DFT (PBE) predicts that Ta5P6 (P63/mcm) (+3% uniaxial strain along [11-20]) has a density of states within about 0.4 eV of the Fermi level of 0.424 states/eV per atom, an energy relative to the unstrained cell of 8.343 meV/atom and a uniaxial stress, positive in tension of 5.339 GPa.

DFT-LDA gives cubic Mg2VO4 (Fd-3m) (ISPIN = 1) (remark: doubtful: the average over energy may be far from the value at the Fermi level itself, and can even change the other way) a density of states within about 0.4 eV of the Fermi level of 0.716 states/eV per atom.

DFT (PBE) predicts that orthorhombic CoNi3Si8 (Pmmm) (15 GPa) (remark: doubtful) has a density of states within about 0.4 eV of the Fermi level of 0.141 states/eV per atom.

AM05 gives orthorhombic Ta2W2GeSi7 (Imm2) a density of states within about 0.4 eV of the Fermi level of 0.251 states/eV per atom.

DFT-LDA gives hexagonal Au2V3S6Te (P-62m) (lattice parameters set to Ag2V3S6Te values) (remark: doubtful: the average over energy may be far from the value at the Fermi level itself, and can even change the other way) a density of states within about 0.4 eV of the Fermi level of 0.400 states/eV per atom.

PBE+D3(BJ) predicts that cubic PtSe2 (Pa-3) has a density of states within about 0.4 eV of the Fermi level of 0.603 states/eV per atom, a shear modulus (Hill average) of 36.26 GPa, a Young's modulus (Hill average) of 99.10 GPa, an energy relative to the octahedral (1T) structure of 167.2 meV/atom, a Poisson's ratio (Hill average) of 0.366 and a longitudinal speed of sound in a polycrystal of 4.141 km/s.

r2SCAN+SOC gives trigonal HfRu3Nb2N6 (P3m1) a density of states within about 0.4 eV of the Fermi level of 0.411 states/eV per atom.

DFT (PBE) predicts that hexagonal Hf2Ti2AlN3 (P63/mmc) (biaxially strained by -2% in the (0001) plane) has a density of states within about 0.4 eV of the Fermi level of 0.265 states/eV per atom, an energy relative to the unstrained cell of 12.69 meV/atom and a mean in-plane stress, positive in tension of -8.279 GPa.

DFT (PBEsol) predicts that hexagonal Zr5CuPb3 (P63/mcm) (2 GPa) has a density of states within about 0.4 eV of the Fermi level of 0.750 states/eV per atom.

PBE+D3(BJ) gives trigonal Re2V2S7Te (P3m1) a density of states within about 0.4 eV of the Fermi level of 0.656 states/eV per atom, a spin polarisation near the Fermi level of -3.24 % and a largest spin moment on one atom of 0.596 μB.

DFT (PBE) gives trigonal Hf2TiN3 (P-3m1) a density of states within about 0.4 eV of the Fermi level of 0.345 states/eV per atom.

DFT (PBEsol) gives tetragonal RhCo2CuAl2 (P-4m2) a density of states within about 0.4 eV of the Fermi level of 1.022 states/eV per atom, a spin polarisation near the Fermi level of -58.59 % and a largest spin moment on one atom of 1.645 μB.

DFT (PBEsol) predicts that Hf2ZrC3 (Cmmm) has a density of states within about 0.4 eV of the Fermi level of 0.143 states/eV per atom.

RPBE predicts that hexagonal Mo2CoNiP2 (P-62m) (1.5 GPa) has a density of states within about 0.4 eV of the Fermi level of 0.639 states/eV per atom.

r2SCAN+rVV10 gives hexagonal Ta5Si3 (under biaxial strain of +2% in the (0001) plane, other dimensions fixed) a density of states within about 0.4 eV of the Fermi level of 0.612 states/eV per atom.

revTPSS gives monoclinic TiSn3S4Se4 (C2/m) (under biaxial strain of +3% in the (010) plane, other dimensions fixed) a density of states within about 0.4 eV of the Fermi level of 0.261 states/eV per atom.

PBE+D3(BJ) predicts that monoclinic W3MoTe8 (Pm) (2 GPa) has a density of states within about 0.4 eV of the Fermi level of 0.314 states/eV per atom.

r2SCAN meta-GGA gives tetragonal Ni9Al2Ge (P4/mmm) (biaxially strained by +2.25% in the (100) plane) (remark: doubtful) a density of states within about 0.4 eV of the Fermi level of 0.613 states/eV per atom and a spin polarisation near the Fermi level of -43.99 %.

r2SCAN meta-GGA gives orthorhombic WRuIr2O8 (Cmmm) (biaxially strained by -1% in the (010) plane) a density of states within about 0.4 eV of the Fermi level of 0.322 states/eV per atom.

DFT-LDA predicts that monoclinic ZrSi5Ge5C (Cm) has a density of states within about 0.4 eV of the Fermi level of 0.133 states/eV per atom.

DFT (PBE) predicts that monoclinic Ta3Co8Al (C2/m) (3 GPa) has a density of states within about 0.4 eV of the Fermi level of 0.681 states/eV per atom.

r2SCAN meta-GGA gives monoclinic Ta3Nb3C2N4 (Cm) (biaxially strained by +2% in the (001) plane) a density of states within about 0.4 eV of the Fermi level of 0.326 states/eV per atom.

DFT-LDA gives monoclinic ZrTi2N3 (C2/m) (atomic ordering with Immm symmetry) a density of states within about 0.4 eV of the Fermi level of 0.428 states/eV per atom.

DFT (PBE) predicts that IrPdNi6Si8 (Pm) has a density of states within about 0.4 eV of the Fermi level of 0.276 states/eV per atom.

PW91 predicts that rhombohedral Bi (remark: doubtful) has a density of states within about 0.4 eV of the Fermi level of 0.191 states/eV per atom.

DFT (PBE) predicts that Hf3Co2Si3 (Cmcm) (+2% biaxial strain in the (001) plane, other dimensions held) has a density of states within about 0.4 eV of the Fermi level of 0.730 states/eV per atom and a mean in-plane stress, positive in tension of 7.538 GPa.

DFT (PBE) gives tetragonal TaWO4 (P-421m) (under uniaxial strain of -1.5% in the [100] direction) a density of states within about 0.4 eV of the Fermi level of 0.359 states/eV per atom.

r2SCAN+rVV10 predicts that monoclinic NbMo3S7Se (Pm) has a density of states within about 0.4 eV of the Fermi level of 0.272 states/eV per atom.

DFT (PBEsol) predicts that orthorhombic HfNb3O8 (Pmmm) has a density of states within about 0.4 eV of the Fermi level of 0.450 states/eV per atom.

DFT (PBE) predicts that Hg-1223 (HgBa2Ca2Cu3O8) (biaxially strained by -0.75% in the (100) plane) has a density of states within about 0.4 eV of the Fermi level of 0.147 states/eV per atom.

DFT (PBE) predicts that trigonal WCu9Al2 (P-3m1) (2.5 GPa) has a density of states within about 0.4 eV of the Fermi level of 0.323 states/eV per atom.

DFT (PBEsol) gives orthorhombic AuSi4 (Ccce) a density of states within about 0.4 eV of the Fermi level of 0.368 states/eV per atom.